Computed values

r²SCAN+rVV10 predicts that As substituting for N (3-fold site) in HgCN2 (P21/c) (1 in 16) (remark: doubtful: the cell isn't fully relaxed) has an energy of substitution of 0.45 eV. WC predicts that monoclinic IrSiTe (P2<sub>1</sub>/c, monoclinic) has a calculated E<sub>g</sub> of 1.03 eV.